[DFT (r2SCAN)] Sn4S6SeTe (space group R3m), neutral Te-on-S antisite (site 1 of 2), 24-atom cell, from the pure elements: defect formation enthalpy ΔH_f = 0.8 eV
[DFT (LDA)] Sn2Si5 (space group C2/m), neutral Si monovacancy (VSi) (site 2 of 5), 42-atom supercell, Sn-rich conditions (remark: doubtful): defect formation enthalpy ΔH_f = 1.7 eV
[hybrid DFT (HSE06)] In5Al3As8 (space group Cm), neutral As vacancy (site 3 of 8), 32-atom cell, from the pure elements (remark: doubtful: it includes the strain energy of another functional's geometry): defect formation enthalpy ΔH_f = 2.6 eV
[r²SCAN+rVV10] Pd3TiSr2As4 (space group P-4m2), neutral Pd-on-Ti antisite defect (PdTi), 40-atom cell, μ_i = μ_i(pure element): defect formation enthalpy ΔH_f = 0.7 eV
[DFT (r2SCAN)] Ti3Zr2HfN6 (space group P2/m), neutral C at an interstitial site (C_i), 24-atom cell, μ_i = μ_i(pure element): defect formation enthalpy ΔH_f = 3.4 eV
[DFT (r2SCAN)] Rb2PdH6 (space group Fm-3m), neutral Rb interstitial, 36-atom cell, from the pure elements: defect formation enthalpy ΔH_f = 0.5 eV
[OFR2] Ti6N2O (space group P-31m), neutral N monovacancy (VN), 27-atom cell, μ_i = μ_i(pure element) (remark: doubtful: it includes the strain energy of another functional's geometry): defect formation enthalpy ΔH_f = 4.4 eV
[DFT-PBEsol] tetragonal rubidium hexaiodotellurate, neutral Rb monovacancy (VRb), 36-atom cell, μ_i = μ_i(pure element): defect formation enthalpy ΔH_f = 3.9 eV
[PET-OMat-S (machine-learned potential)] NbTa2N3 (space group P6_3/mmc), neutral B at an interstitial site (B_i), 48-atom cell, μ_i = μ_i(pure element): defect formation enthalpy ΔH_f = 2.8 eV
[DFT (r2SCAN)] Al3Ag7 (space group P1), neutral Ag monovacancy (VAg) (site 5 of 7), 30-atom supercell, Al-rich conditions: defect formation enthalpy ΔH_f = 0.7 eV
[r²SCAN+SOC] KCu2TaSe4 (space group Pm), neutral Cu-on-Ta antisite, 32-atom cell, from the pure elements (remark: doubtful: it includes the strain energy of another functional's geometry): defect formation enthalpy ΔH_f = 4.6 eV
[r²SCAN+SOC] ZnCd2MgSe4 (space group P-42m), neutral interstitial Cd (Cd_i), 32-atom cell, μ_i = μ_i(pure element) (remark: doubtful: it includes the strain energy of another functional's geometry): defect formation enthalpy ΔH_f = 2.5 eV
[r²SCAN+SOC] MoW2NbSe8 (space group Cm), neutral W monovacancy (VW) (site 1 of 2), 24-atom cell, μ_i = μ_i(pure element) (remark: doubtful: it includes the strain energy of another functional's geometry): defect formation enthalpy ΔH_f = 3.4 eV
[DFT-PBEsol] AlPd14V (space group P4/mmm), neutral vanadium-on-Pd antisite defect (site 4 of 5), 32-atom cell, μ_i = μ_i(pure element): defect formation enthalpy ΔH_f = -0.5 eV
[DFT (r2SCAN)] Cu3MoTe4 (space group P-43m), neutral Te monovacancy (VTe), 32-atom cell, μ_i = μ_i(pure element): defect formation enthalpy ΔH_f = 3.0 eV
[SevenNet-l3i5 (machine-learned potential)] Ag2Mg4Ca (space group P4_2/mnm), neutral Ca monovacancy (VCa), 28-atom cell, μ_i = μ_i(pure element): defect formation enthalpy ΔH_f = 1.9 eV
[DFT (LDA)] V (vanadium) (space group Pm-3n), neutral single vacancy (v_V) (12-fold site), 32-atom cell, μ_i = μ_i(pure element) (remark: doubtful: it includes the strain energy of another functional's geometry): defect formation enthalpy ΔH_f = 2.8 eV
[DFT (LDA)] MnTlCs2Cl6 (space group Fm-3m), neutral Tl-on-Cs antisite defect (TlCs), 40-atom cell, μ_i = μ_i(pure element) (remark: doubtful: it includes the strain energy of another functional's geometry): defect formation enthalpy ΔH_f = 3.0 eV
[DFT-PBEsol] GaYF6 (space group Fm-3m), neutral F monovacancy (VF), 32-atom cell, μ_i = μ_i(pure element): defect formation enthalpy ΔH_f = 5.8 eV
[hybrid DFT (HSE06)] GaGe2Sb (space group I-42d), neutral Sb-on-Ga antisite defect (SbGa), 32-atom cell, μ_i = μ_i(pure element) (remark: doubtful: it includes the strain energy of another functional's geometry): defect formation enthalpy ΔH_f = 1.9 eV
[vdW-DF2] AlV3Nb2 (space group R-3m), neutral Al-on-Nb antisite defect (Al_Nb), 24-atom cell, μ_i = μ_i(pure element): defect formation enthalpy ΔH_f = 0.4 eV
[WC] Al2GaPSb2 (space group P1), neutral Al monovacancy (VAl) (site 4 of 4), 24-atom cell, μ_i = μ_i(pure element) (remark: doubtful: it includes the strain energy of another functional's geometry): defect formation enthalpy ΔH_f = 2.7 eV
[optB88-vdW] PdTe (palladium monotelluride) (space group R3m), neutral interstitial Pd (Pd_i), 30-atom supercell, Te-rich conditions (remark: doubtful: it includes the strain energy of another functional's geometry): defect formation enthalpy ΔH_f = 1.1 eV
[r²SCAN+SOC] Pt3ZrMg2 (space group P-3m1), neutral Zr-on-Pt antisite defect (ZrPt) (next to 4 Mg and 4 Zr), 36-atom cell, μ_i = μ_i(pure element) (remark: doubtful: it includes the strain energy of another functional's geometry): defect formation enthalpy ΔH_f = 2.7 eV